First-principles data

Ga2Al3P5 [Cm], -1.5% uniaxial strain along [100]
functional: DFT-PBEsol
median optical excitation energy: 4.558 eV
total energy per atom referenced to zero strain: 2.153 meV per atom
uniaxial tensile stress (negative in compression): -2.199 GPa

CdS6V2 [#12]
functional: r2SCAN+D3(BJ)
remark: doubtful: it includes the strain energy of another functional's geometry
heat of formation: -0.7 eV/atom

Al4Cu2Ir [#65]
functional: DFT-PBEsol
remark: without LO-TO splitting
ω_max(Γ): 390 cm-1

ordered LaP0.2Sb0.8 [#139], +3.6% biaxial strain in (001), no Poisson relaxation
functional: DFT-PBEsol
density of states N(E) averaged over approximately EF ± 0.2 eV: 0.121 states/eV per atom
total energy per atom referenced to zero strain: 36.91 meV per atom
mean in-plane normal stress in the tension-positive convention: 4.648 GPa

CdInLa [#186]
functional: PBEsol+D3(BJ)
density of states N(E) averaged over approximately EF ± 0.2 eV: 0.178 states/eV per atom

Cu3LiTe4Zr [#215]
functional: DFT-PBEsol
lowest zone-centre optic mode frequency (negative when imaginary): 58.46 cm-1
mean clamped-ion dielectric constant: 8.762
E_onset (α = 10 μm⁻¹): 1.978 eV
R(589 nm): 40.11 %
index of refraction at 589 nm: 4.288
imaginary part of the refractive index at 589 nm: 0.822

Mn4Ni5 [#139]
functional: GAM
remark: not the ground state
density of states N(E) averaged over approximately EF ± 0.2 eV: 0.884 states/eV per atom
degree of spin polarisation around EF: -32.23 %
largest local spin magnetic moment μ_spin: 3.444 μ_B

BaKMo6Se6 [#174]
functional: DFT-PBEsol
lowest zone-centre optic mode frequency (negative when imaginary): 53.51 cm-1